First-principles data

- Sc4Fe7Ge6 (Im-3m): DFT (r2SCAN) calculated density 6.65 g/cm^3, formation energy with respect to competing phases 110 meV per atom, E_coh 4.59 eV/atom, N(EF) 0.60 per eV per atom
- trigonal BaMg2P2 (P-3m1): r2SCAN+rVV10 calculated density 3.31 g/cm^3, formation energy with respect to competing phases -120 meV per atom, E_coh 3.72 eV/atom
- cubic ThPt3 (Pm-3m): DFT (r2SCAN) calculated density 18.10 g/cm^3, formation energy with respect to competing phases 32 meV per atom, E_coh 6.87 eV/atom, N(EF) 0.34 per eV per atom
- hexagonal LaP (P6_3/mmc): DFT (r2SCAN) calculated density 4.92 g/cm^3, E_coh 5.26 eV/atom; vs experiment: LaP (Fm-3m): density = 5.22 g/cm³, cohesive energy = 1050 kJ/mol (heats of formation)
- tetragonal NaCu2Se2 (P4_2/m): DFT (r2SCAN) calculated density 4.63 g/cm^3, formation energy with respect to competing phases 36 meV per atom, E_coh 3.31 eV/atom, N(EF) 0.29 per eV per atom
- trigonal Ir3Te5Se (P31m): r2SCAN+rVV10 calculated density 10.11 g/cm^3, formation energy with respect to competing phases 61 meV per atom, E_coh 4.52 eV/atom, N(EF) 0.58 per eV per atom
- rhombohedral BaPb2O3 (R-3m): DFT (r2SCAN) calculated density 6.94 g/cm^3, formation energy with respect to competing phases 181 meV per atom, E_coh 4.33 eV/atom
- rhombohedral PbTa2V2O11 (R-3m): DFT (r2SCAN) calculated density 5.83 g/cm^3, formation energy with respect to competing phases 12 meV per atom, E_coh 6.37 eV/atom
- rhombohedral YHI (R-3m): r2SCAN+rVV10 calculated density 5.18 g/cm^3, E_coh 3.91 eV/atom, N(EF) 0.113 per eV per atom
- trigonal AlAsCl6 (P-3): r2SCAN+rVV10 calculated density 2.61 g/cm^3, formation energy with respect to competing phases 23 meV per atom, E_coh 3.19 eV/atom
- tetragonal NaTl2TaTe4 (I-42m): r2SCAN+rVV10 calculated density 6.84 g/cm^3, formation energy with respect to competing phases 20 meV per atom, E_coh 3.51 eV/atom
- rhombohedral LiNO3 (R-3c): DFT (r2SCAN) calculated density 2.42 g/cm^3, formation energy with respect to competing phases -268 meV per atom, E_coh 4.01 eV/atom; vs experiment: density = 2.38 g/cm³ (given as specific gravity)
- BaAl2Ge2O8 (P-31c): DFT (r2SCAN) calculated density 4.61 g/cm^3, formation energy with respect to competing phases 18 meV per atom, E_coh 5.73 eV/atom
- rhombohedral Li3AlF6 (R-3c): r2SCAN+rVV10 calculated density 2.32 g/cm^3, formation energy with respect to competing phases 52 meV per atom, E_coh 4.85 eV/atom
- trigonal NaLaCu2Sb2 (P-3m1): DFT (r2SCAN) calculated density 6.11 g/cm^3, E_coh 3.64 eV/atom, N(EF) 0.111 per eV per atom
- YTeCl (P21/m): r2SCAN+D4 calculated density 3.99 g/cm^3, formation energy with respect to competing phases 87 meV per atom
- cubic LuNi2In (Fm-3m): DFT (r2SCAN) calculated density 10.52 g/cm^3, formation energy with respect to competing phases 54 meV per atom, E_coh 4.42 eV/atom, N(EF) 0.58 per eV per atom
- orthorhombic K2Pd3O4 (Fmmm): DFT (r2SCAN) calculated density 5.06 g/cm^3, E_coh 3.70 eV/atom
- cubic ordered PdIn0.5Al0.5 (Fm-3m): DFT (r2SCAN) calculated density 9.26 g/cm^3, formation energy with respect to competing phases 85 meV per atom, E_coh 4.21 eV/atom, N(EF) 0.30 per eV per atom
- monoclinic Ni3Si7P10 (Cm): DFT (r2SCAN) calculated density 3.28 g/cm^3, E_coh 4.32 eV/atom, N(EF) 0.311 per eV per atom
- tetragonal RbLiS (P4/nmm): r2SCAN+rVV10 calculated density 2.99 g/cm^3, formation energy with respect to competing phases -43 meV per atom, E_coh 3.25 eV/atom
- K4AgSnBi2 (Pma2): r2SCAN+rVV10 calculated density 4.54 g/cm^3, formation energy with respect to competing phases 58 meV per atom, E_coh 2.30 eV/atom, N(EF) 0.13 per eV per atom
- LuYO3 (R3c): r2SCAN+rVV10 calculated density 7.44 g/cm^3, E_coh 7.37 eV/atom
- rhombohedral Cs2Na2BeP2 (R-3m): DFT (r2SCAN) calculated density 2.77 g/cm^3, formation energy with respect to competing phases 72 meV per atom, E_coh 2.46 eV/atom
- LiInSe2 (R-3m): DFT (r2SCAN) calculated density 5.35 g/cm^3, formation energy with respect to competing phases 65 meV per atom, E_coh 3.24 eV/atom; vs experiment: LiInSe2 (orthorhombic, Pna21): density = 4.47 g/cm³
- orthorhombic RbHClF (Pmn2_1): DFT (r2SCAN) calculated density 2.49 g/cm^3, formation energy with respect to competing phases 7 meV per atom
- rhombohedral Hg3ZnSCl6 (R3): DFT (r2SCAN) calculated density 4.73 g/cm^3, formation energy with respect to competing phases 73 meV per atom, E_coh 2.04 eV/atom
- orthorhombic KBa4Zn2Al3Bi (Amm2): DFT (r2SCAN) calculated density 4.65 g/cm^3, formation energy with respect to competing phases 39 meV per atom, E_coh 2.71 eV/atom, N(EF) 0.15 per eV per atom
- rhombohedral SrPd3H2 (R-3m): DFT (r2SCAN) calculated density 7.96 g/cm^3, E_coh 3.55 eV/atom, N(EF) 0.12 per eV per atom
- Tl2Ag2SiS4 (Ibam): r2SCAN+rVV10 calculated density 6.23 g/cm^3, E_coh 3.65 eV/atom
- tetragonal NaTlSe2 (I4_1/amd): DFT (r2SCAN) calculated density 6.17 g/cm^3, formation energy with respect to competing phases 29 meV per atom, E_coh 2.71 eV/atom
- rhombohedral LiAtCl6 (R-3): r2SCAN+rVV10 calculated density 3.56 g/cm^3, formation energy with respect to competing phases -35 meV per atom